According to r²SCAN on r²SCAN+rVV10 geometries, an isolated slab of 4 cation layers cleaved from bulk rutile TiO$_{2}$ (P42/mnm) along the (110) plane (nothing adsorbed on either face) (remark: not checked against measurements; these methods wrongly put other TiO2 phases below rutile) has an excess energy over the rutile-type (P42/mnm) bulk crystal of 178.2 meV per cation.